First-principles data

r2SCAN predicts that the point defect Cᵢ in beta-Si₃N₄ (total magnetic moment 2 μB for q = 0 and 1 μB for q = -1) has a ΔQ (0/-1) of 2.85 amu^½ Å and a maximum atomic displacement between charge states 0 and -1 of 0.37 Å.